Calculated properties

Sr3Zn4Al4 (I-43m) was studied in DFT-r2SCAN, where its density of states at the Fermi energy equals 0.40 per eV per atom.
Within DFT-r2SCAN, LiAgAl (P3m1) is found to have a density of states at the Fermi energy of 0.21 per eV per atom.
Sc4PdAg (F-43m) was studied in DFT-r2SCAN, where its density of states at the Fermi energy equals 1.02 per eV per atom.
Within DFT-r2SCAN, Zr5Ru4Pd (P4/mmm) is found to have a density of states at the Fermi energy of 0.53 per eV per atom.
Within DFT-r2SCAN, CrPd9Bi2 (P4/mmm) is found to have a density of states at the Fermi energy of 0.53 per eV per atom.
Ca2AgGaN (P21/m) was studied in DFT-r2SCAN, where its density of states at the Fermi energy equals 0.28 per eV per atom.
Within DFT-r2SCAN, Ti5NbIr6 (Immm) is found to have a density of states at the Fermi energy of 0.49 per eV per atom.
ordered BaMg0.2Zn0.8 (P4/mmm) was studied in DFT-r2SCAN, where its density of states at the Fermi energy equals 0.73 per eV per atom.
Ca2PdSi2 (P4/mbm) was studied in DFT-r2SCAN, where its density of states at the Fermi energy equals 0.22 per eV per atom.
Within DFT-r2SCAN, LaY2Mg6 (P6/mmm) is found to have a density of states at the Fermi energy of 0.78 per eV per atom.
Within DFT-r2SCAN, PdAg6Au5 (C2/m) is found to have a density of states at the Fermi energy of 0.26 per eV per atom.
Within DFT-r2SCAN, Ba2Pd3In (R-3m) is found to have a density of states at the Fermi energy of 0.64 per eV per atom.
Mn3PdS6 (R-3) was studied in DFT-r2SCAN, where its density of states at the Fermi energy equals 0.23 per eV per atom.
MnNiAs4 (P2/m) was studied in DFT-r2SCAN, where its density of states at the Fermi energy equals 0.37 per eV per atom.
Within DFT-r2SCAN, Sr3Zn3Si2 (Cmcm) is found to have a density of states at the Fermi energy of 0.44 per eV per atom.
Within DFT-r2SCAN, Sr2Pd3Cu (P63/mmc) is found to have a density of states at the Fermi energy of 0.36 per eV per atom.
Within DFT-r2SCAN, Ba3Au4Si4 (C2/m) is found to have a density of states at the Fermi energy of 0.49 per eV per atom.
Within DFT-r2SCAN, La8RuIr2Pt (P2/m) is found to have a density of states at the Fermi energy of 0.81 per eV per atom.
URh3B (Pm-3m) was studied in DFT-r2SCAN, where its density of states at the Fermi energy equals 0.77 per eV per atom.
Within DFT-r2SCAN, MgNi7As2 (I4/mmm) is found to have a density of states at the Fermi energy of 0.40 per eV per atom.
Y2MgCo2 (Cmmm) was studied in DFT-r2SCAN, where its density of states at the Fermi energy equals 0.65 per eV per atom.
Within DFT-r2SCAN, ScNbC (Pmmn) is found to have a density of states at the Fermi energy of 0.30 per eV per atom.
Sc4GaTe2Se (P2/m) was studied in DFT-r2SCAN, where its density of states at the Fermi energy equals 0.38 per eV per atom.
LaAu4In5 (C2/m) was studied in DFT-r2SCAN, where its density of states at the Fermi energy equals 0.44 per eV per atom.
Within r²SCAN+rVV10, Y3Se2S2 (C2/m) is found to have a density of states at the Fermi energy of 0.29 per eV per atom.
Within DFT-r2SCAN, Ba2SrIn2 (P-3m1) is found to have a density of states at the Fermi energy of 0.27 per eV per atom.
Y12Zn6Sn (Im-3) was studied in DFT-r2SCAN, where its density of states at the Fermi energy equals 0.58 per eV per atom.
SrPd2Al (R-3m) was studied in DFT-r2SCAN, where its density of states at the Fermi energy equals 0.41 per eV per atom.
Sc5Mg3 (P4/mmm) was studied in DFT-r2SCAN, where its density of states at the Fermi energy equals 0.59 per eV per atom.
Within DFT-r2SCAN, Ti3IrPtIn3 (P-6) is found to have a density of states at the Fermi energy of 0.49 per eV per atom.
Within DFT-r2SCAN, ZrTaRh2 (Amm2) is found to have a density of states at the Fermi energy of 0.70 per eV per atom.
Sc6Rh5Ag (Immm) was studied in DFT-r2SCAN, where its density of states at the Fermi energy equals 0.50 per eV per atom.